Simulation summary

According to DFT-r2SCAN, YSc2H6 (I4/mmm) has a formation enthalpy of -0.75 eV per atom.
At the DFT-PBE level, CaIBr (P3m1) shows a formation enthalpy of -1.85 eV per atom.
At the DFT-r2SCAN level, Ni₃Sn₁₀As₁₀ (P3m1) shows a formation enthalpy of -0.04 eV per atom.
According to r²SCAN+U, Ni₁₀Si₃O₁₆ (R-3m) has a formation enthalpy of -1.83 eV per atom.